Q: What does HSE06 on r2SCAN geometries give for an O atom (neighbours Zn at 1.94 Å (which has 3 O), Ga at 1.95 Å (5 O), Zn at 2.01 Å (4 O), Zn at 2.14 Å (3 O); 1.97 Å from the defect) at an O vacancy holding one H (charge 0; as H on metal; the missing O was bonded to 1 Ga and 3 Zn; nearest metals Zn at 1.7 Å, Zn at 2.0 Å, Ga at 2.2 Å, Zn at 2.3 Å and Ga at 3.3 Å) in amorphous gallium zinc oxide with an atomic Ga:Zn ratio of 1:1 (remark: not checked against measurements; a learned potential made the glass; this form is never the stable one in HSE06)?
A: The isotropic ¹⁷O hyperfine coupling is -81.0 MHz, the principal ¹⁷O hyperfine value (smallest in size) is -67.0 MHz, the principal ¹⁷O hyperfine value (middle in size) is -67.0 MHz and the principal ¹⁷O hyperfine value (largest in size) is -109 MHz.